Y₃H₃I₂ClBr₃ in Cm, no. 8 / HSE06+D3(BJ) / computed energy band gap: 4.26 eV
In₂SbTe in P4/mmm, no. 123 / WC / lowest Γ-point phonon frequency excluding acoustic modes (imaginary reported as negative): 23.69 cm^-1
Cd₃Zn₂Se₂Te₃ in Imm2, no. 44 / PET-OMat-S (machine-learned potential) / shear modulus (VRH average): 16.81 GPa / modulus of elasticity (Hill average): 44.36 GPa / VRH Poisson's ratio: 0.320 / polycrystalline longitudinal elastic wave velocity vl: 3.418 km/s / transverse sound velocity vt of the polycrystalline aggregate: 1.760 km/s / elastic Debye temperature θD: 187.0 K
BiVO₄ in Pbcn, no. 60 / GGA-PBEsol / computed energy band gap: 2.38 eV
MgLi2TiSe4 in I-4 / GGA-PBEsol / ΔEf: -1.11 eV/atom
CaTiPd2 in P4/mmm / PBEsol+SOC / computed energy band gap: 0.00 eV
CaAg₄P₂ in Cmmm, no. 65, at 10 GPa / MACE-MPA-0 (machine-learned potential) (remark: without LO-TO splitting) / highest Γ-point phonon frequency: 464 cm^-1
YHBr₂ in P6₃/mmc, no. 194, -2.4% biaxial strain in the (0001) plane / rVV10 / mean atomic volume: 21.6 Å³ per atom
CaSn₂Se₃ in P-3m1, no. 164 / PET-OMAD-S (machine-learned potential) (remark: without LO-TO splitting) / highest Γ-point phonon frequency: 208 cm^-1
Ba₂AlBiO₆ in Fm-3m, no. 225 / vdW-DF2 / computed energy band gap: 0.00 eV
SbSeO in I4/mmm, no. 139, on the lattice of SbSO / GGA-PBEsol (remark: without LO-TO splitting) / highest Γ-point phonon frequency: 408 cm^-1
Zr₃TiN in Pm-3m, no. 221 / HSE06 hybrid DFT / bulk modulus K: 149 GPa
RbAgMg₂Sb₂ in P4mm, no. 99 / WC / D(E) averaged from about 0.4 eV below to about 0.4 eV above EF: 0.214 states/eV per atom
Mg₄ZnSe₅ in I4/m, no. 87 / r2SCAN+D3(BJ) / ΔEf: -1.29 eV/atom
CsRb₃Pd₂Te₄ in C2, no. 5 / HSE06 hybrid DFT / computed energy band gap: 1.17 eV
InGa6As5Sb2 in Imm2, -2% biaxial strain in the (001) plane / PET-OMAD-S (machine-learned potential) / ΔE vs. the undeformed cell: 5.431 meV per atom / average of the two in-plane principal stresses (tension taken as positive): -1.785 GPa
Mg5Zn2O7 in I4/mmm, at 2.5 GPa / r2SCAN meta-GGA / average κL at 300 K: 21.55 W/m·K / 300 K lattice thermal conductivity (LTC) transverse to the c axis: 24.54 W/m·K / directionally averaged lattice thermal conductivity at 300 K without isotope scattering: 22.33 W/m·K
TiCuZnAl in Pmmm, no. 47 / vdW-DF-C09 / lowest Γ-point phonon frequency excluding acoustic modes (imaginary reported as negative): 138.9 cm^-1
InGaAlAs₃ in Cc, no. 9 / DFT-LDA (remark: doubtful: it includes the strain energy of another functional's geometry) / ΔEf: -0.32 eV/atom
beta-cristobalite AlPO₄ / GGA-PBEsol / ΔEf: -2.60 eV/atom; vs observed: AlPO4 (phase not stated): formation enthalpy -1733.8 kJ/mol (single crystal, 298 K)
Mg₂SSe in R-3m, no. 166, -2% biaxial strain in the (0001) plane / BEEF-vdW / mean atomic volume: 18.9 Å³ per atom
B1 RbCl / DD-RSH-CAM / computed energy band gap: 8.70 eV; vs observed: band gap 8.2 eV (rocksalt, 80 K, direct, Γ15(3/2)-Γ1 interband threshold, optical absorption)
V₂WRh in P4/mmm, no. 123 / vdW-DF-cx (remark: without LO-TO splitting) / highest Γ-point phonon frequency: 290 cm^-1
LaPd₄Zn₂ in I4/mmm, no. 139 / r2SCAN+rVV10 / ΔEf: -0.66 eV/atom
BaCaSnSb₂ in Cmc2₁, no. 36 / r2SCAN meta-GGA / reciprocal of the direction-averaged inverse hole effective mass: 0.283 m₀
Ga₅P₂As₂Sb in R3m, no. 160, +1% biaxial strain in the (10-10) plane / HSE06 hybrid DFT / computed minimum vertical band gap: 0.351 eV / ΔE vs. the undeformed cell: 2.280 meV per atom / average of the two in-plane principal stresses (tension taken as positive): 1.607 GPa
Cd₅SSeTe₃ in R3m, no. 160 / HSE06 hybrid DFT (remark: without LO-TO splitting) / highest Γ-point phonon frequency: 271 cm^-1
β-LiAl, +1.5% biaxial strain in the (110) plane / r2SCAN meta-GGA / computed energy band gap: 0.00 eV; vs observed: unstrained LiAl (NaTl type, Fd-3m): band gap 0 eV (metallic, no gap)
InGa3AlAs5 in R3m / PET-OMAD-S (machine-learned potential) / mean atomic volume: 23.9 Å³ per atom
MgCdZnO₃ in Imm2, no. 44 / GGA-PBEsol (remark: doubtful) / static k value: 9.5
Zn₂GeSeS₃ in Cm, no. 8 / GW (G₀W₀@PBEsol) / computed energy band gap: 3.33 eV
Nb₃RuN₄ in P-3m1, no. 164 / r2SCAN meta-GGA / mean atomic volume: 10.6 Å³ per atom